Simulation summary

HSE06 with spin-orbit coupling where it matters, at 300 K predicts that indium monosulfide (I4/mcm, tetragonal) (carriers: holes) has a density-of-states mass of the holes in HSE06 of 0.76 mₑ.